Computed values

r²SCAN predicts that Al5Mg7Ca in #44 has a Re ε_r at 633 nm wavelength of -27 and an imaginary part of the dielectric function at 633 nm of 22. r²SCAN gives Ni4Nb5P4 in #87 a Re ε_r at 633 nm wavelength of 4.1 and an imaginary part of the dielectric function at 633 nm of 23. r²SCAN gives Al3MoZr2 in #166 a Re ε_r at 633 nm wavelength of -1.4 and an imaginary part of the dielectric function at 633 nm of 20. r²SCAN predicts that CuZnP in R3m has a Re ε_r at 633 nm wavelength of 16 and an imaginary part of the dielectric function at 633 nm of 4.6. r²SCAN predicts that IrRhO4 in #109 has a Re ε_r at 633 nm wavelength of 3.0 and an imaginary part of the dielectric function at 633 nm of 4.2. r²SCAN gives Pt2LaSi3 in #139 a Re ε_r at 633 nm wavelength of 5.1 and an imaginary part of the dielectric function at 633 nm of 13. r²SCAN gives Zn6As5 in #167 a Re ε_r at 633 nm wavelength of 18 and an imaginary part of the dielectric function at 633 nm of 3.6. r2SCAN+rVV10 gives Ca7As3N2 in #65 a Re ε_r at 633 nm wavelength of 6.1 and an imaginary part of the dielectric function at 633 nm of 0.82. r²SCAN gives GaIr2Mg3Y3 in #189 a Re ε_r at 633 nm wavelength of -4.7 and an imaginary part of the dielectric function at 633 nm of 24. r²SCAN predicts that AuRu4Ti5 in #123 has a Re ε_r at 633 nm wavelength of 16 and an imaginary part of the dielectric function at 633 nm of 29. r²SCAN predicts that Al2PtPdCa in #129 has a Re ε_r at 633 nm wavelength of -13 and an imaginary part of the dielectric function at 633 nm of 11. r²SCAN predicts that rock-salt HoAs has a Re ε_r at 633 nm wavelength of 8.0 and an imaginary part of the dielectric function at 633 nm of 11. r²SCAN predicts that Pd8Ti2As in #71 has a Re ε_r at 633 nm wavelength of 7.3 and an imaginary part of the dielectric function at 633 nm of 31. r²SCAN predicts that SnPt2Mg3Ca2 in #8 has a Re ε_r at 633 nm wavelength of -5.6 and an imaginary part of the dielectric function at 633 nm of 11. r²SCAN predicts that SnGaV6 in #200 has a Re ε_r at 633 nm wavelength of 9.1 and an imaginary part of the dielectric function at 633 nm of 27. r²SCAN predicts that Pt3RuCa2Si4 in #115 has a Re ε_r at 633 nm wavelength of -3.8 and an imaginary part of the dielectric function at 633 nm of 20.